{"formula": "NiAl", "sg": "Pm-3m", "case": "vacancy-mediated migration of osmium, occupying the Ni lattice site, associated with a missing Ni atom", "xc": "r²SCAN", "Bader charge on Os in the most stable configuration [e]": -3.78, "local magnetic moment on Os in the most stable configuration [Bohr magnetons]": 0, "relaxation volume in the lowest-energy state [Å3]": 1.5, "shortest Os-Al distance in the lowest-energy state [angstrom]": 2.52, "shortest Os-Ni distance in the lowest-energy state [angstrom]": 2.86}